Computed values

compound, space group, functional, result
C34H18O20Sr5, No. 2, r2SCAN+rVV10, electron effective mass me* at 2° to [110] 3.6 m_e; electron effective mass me* at 13° to [101] 8.6 m_e
(C6H6O2)(C10H2N4), No. 2, r2SCAN+rVV10, effective electron mass along a direction 10° from [010] 1.2 m_e; electron effective mass me* at 4° to [10−1] 2.6 m_e; electron effective mass me* at 21° to [101] 5.0 m_e